C4H20B20Te4 in P-1 / r2SCAN+rVV10 / gap slope with pressure -98.9 meV/GPa / calculated gap slope with log volume 1.10 eV / calculated least direct gap slope with log volume 1.11 eV / hydrostatic bulk modulus 11.1 GPa
Ca2Zn12Ga5 in R-3m / r2SCAN / plasma frequency 4.69 eV / rms Fermi velocity 8.21 ×10⁵ m/s / resistivity times mean free path 19.4 ×10⁻¹⁶ Ω m² / lowest plasma frequency 4.40 eV / highest plasma frequency 4.83 eV / resistivity times mean free path along best axis 17.9 ×10⁻¹⁶ Ω m²
YRhF₇ in P2₁/c / r2SCAN shifted to the HSE06 gap / refractive index at 589 nm (at 31° from c) 1.71 / refractive index at 589 nm (along b) 1.80 / refractive index at 589 nm (at 59° from a) 1.98
BaAu₆Al in P4/mmm / r2SCAN / mean Bader basin volume (Ba) 24.9 Å³ / mean Bader basin volume (Au) 24.0 Å³ / mean Bader basin volume (Al) 5.7 Å³